Calculated properties

C<sub>9</sub>H<sub>13</sub>N<sub>3</sub>O<sub>5</sub> in P2<sub>1</sub>, no. 4 / r2SCAN+rVV10 shifted to the HSE06 gap / refractive index at long wavelengths 1.65 / electronic permittivity 2.72 / refractive index at 589 nm 1.67 / birefringence at long wavelengths 0.111 / birefringence at 589 nm 0.117 / Abbe number 54
ordered FrI0.75Cl0.25 in Cmmm / r2SCAN+rVV10 shifted to the HSE06 gap / refractive index at long wavelengths 1.70 / electronic permittivity 2.90 / refractive index at 589 nm 1.74 / birefringence at long wavelengths 0.004 / birefringence at 589 nm 0.004 / Abbe number 29